Computed values

ErBO₃ (erbium orthoborate) (space group C2/c) | DFT (r2SCAN) | average vibrational frequency of the erbium atoms: 139 cm⁻¹ | average vibrational frequency of the boron atoms: 839 cm⁻¹ | average vibrational frequency of the oxygen atoms: 525 cm⁻¹
lanthanum tungsten nitride (La₃WN₅) (space group I4/mcm), negative charge carriers (e⁻) | r²SCAN+SOC (remark: The undoped crystal's own electrons and holes change the coefficient by 10 μV/K or more up to 10¹⁹ per cm³ at 900 K, and the second set's often at heavier doping and lower temperature too. Those values hang on the gap, and on giving electrons and holes the same relaxation time. r2SCAN usually makes a gap too narrow. HSE06 gives these bands a gap of 1.57 eV) | Seebeck coefficient (1e+18 cm⁻³ doping, 300 K): -645 μV K⁻¹ | Seebeck coefficient (1e+19 cm⁻³ doping, 300 K): -447 μV K⁻¹ | Seebeck coefficient (1e+20 cm⁻³ doping, 300 K): -257 μV K⁻¹ | Seebeck coefficient (1e+21 cm⁻³ doping, 300 K): -98 μV K⁻¹
Zn5Se4S (space group R3m), at 300 K | DFT (r2SCAN) | 50% thermal conductivity accumulation frequency at 100 nm grain size: 62 cm⁻¹ | 90% thermal conductivity accumulation frequency at 100 nm grain size: 121 cm⁻¹
Ca2PN3 (space group Cmce) | DFT (r2SCAN) | εs: 15.4
Zr₃Pd₄Bi₄ intermetallic (space group I4̄2m), at 600 kelvin | DFT (r2SCAN) | 50% thermal conductivity accumulation frequency at 100 nm grain size: 40 cm⁻¹ | 90% thermal conductivity accumulation frequency at 100 nm grain size: 79 cm⁻¹
BaGeB2Se6 (space group P1) | DFT (r2SCAN) | strongest IR peak position: 521 cm⁻¹ | IIR of the strongest band: 520 km/mol | total infrared intensity: 2526 km/mol | highest longitudinal-optic (LO) polar mode frequency: 628 cm⁻¹
calcium magnesium zinc oxide (CaMg₆ZnO₈) (space group P4/mmm), at 600 kelvin | DFT (r2SCAN) | third-order anharmonic force in classically sampled thermal configurations as a percent of the harmonic force: 18 | four-phonon scattering as a percentage of all scattering of heat-carrying phonons: 17
WMo3S8 (space group P-6m2), holes | r²SCAN+SOC (remark: The undoped crystal's own electrons and holes change the coefficient by 10 μV/K or more up to 10¹⁸ per cm³ at 900 K, and the second set's often at heavier doping and lower temperature too. Those values hang on the gap, and on giving electrons and holes the same relaxation time. r2SCAN usually makes a gap too narrow) | Seebeck coefficient (1e+18 cm⁻³ doping, 300 K): 453 μV K⁻¹ | Seebeck coefficient (1e+19 cm⁻³ doping, 300 K): 257 μV K⁻¹ | Seebeck coefficient (1e+20 cm⁻³ doping, 300 K): 90 μV K⁻¹ | Seebeck coefficient (1e+21 cm⁻³ doping, 300 K): 34 μV K⁻¹
ZnAu2F8 (space group P21/c) | DFT (r2SCAN) | dominant Raman mode frequency: 593 cm⁻¹ | percent of the area under the Raman spectrum due to the strongest band: 56 | scattering efficiency of the strongest Raman line: 670 ×10⁻⁹ per cm per sr | total Raman scattering efficiency: 1200 ×10⁻⁹ per cm per sr | isotropic average of the electronic dielectric tensor: 2.85
N₂O₃ (dinitrogen trioxide) (space group P2₁2₁2₁) | r²SCAN+rVV10 and r²SCAN | strongest IR peak position: 1944 cm⁻¹ | IIR of the strongest band: 548 km/mol | total infrared intensity: 2288 km/mol | highest longitudinal-optic (LO) polar mode frequency: 1979 cm⁻¹
1T-molybdenum disulfide | r²SCAN+rVV10 | dNN(Mo–S): 2.42 angstrom
WSeS (space group P-3m1), at 300 K | r²SCAN+rVV10 | lattice thermal conductivity κL: 73 W/m-K | lattice thermal conductivity without isotope scattering: 91 W/m-K | lattice thermal conductivity of a polycrystal with 100 nm grains: 22 W/m-K | thermal diffusivity due to phonons: 39 mm²/s | CV/V: 1.90 MJ/(m³ K) | heat-capacity-weighted anharmonic linewidth-to-frequency ratio in percent: 0.17
TbBi (terbium bismuthide) (space group Fm3̄m), negative charge carriers (e⁻) | r²SCAN+SOC (remark: The undoped crystal's own electrons and holes change the coefficient by 10 μV/K or more up to 10²¹ per cm³ at 300 K, up to 10²¹ at 600 K and up to 10²¹ at 900 K, and the second set's often at heavier doping and lower temperature too. Those values hang on the overlap, and on giving electrons and holes the same relaxation time. r2SCAN can close a real gap. In the DFT code and without spin-orbit coupling, HSE06 gives these bands no gap) | Seebeck coefficient (1e+18 cm⁻³ doping, 600 K): -13 μV K⁻¹ | Seebeck coefficient (1e+19 cm⁻³ doping, 600 K): -13 μV K⁻¹ | Seebeck coefficient (1e+20 cm⁻³ doping, 600 K): -13 μV K⁻¹ | Seebeck coefficient (1e+21 cm⁻³ doping, 600 K): -17 μV K⁻¹
chromium rhodium telluride (CrRh₂Te₄) (space group C2/m) | DFT (r2SCAN) | dNN(Rh–Te): 2.65 angstrom | dNN(Cr–Te): 2.79 angstrom
Sc₆TeO₁₂ (space group R3̄) | DFT (r2SCAN) | rms thermal displacement of Sc atoms parallel to c at 298 K: 0.064 angstrom | rms displacement of Sc perpendicular to c at 298 K: 0.068 angstrom | rms thermal displacement of Te atoms parallel to c at 298 K: 0.049 angstrom | rms displacement of Te perpendicular to c at 298 K: 0.049 angstrom | rms thermal displacement of O atoms parallel to c at 298 K: 0.072 angstrom | rms displacement of O perpendicular to c at 298 K: 0.078 angstrom
strontium aluminum niobium oxide (SrAlNbO₅) (space group C2/c) | DFT (r2SCAN) | εs: 67.3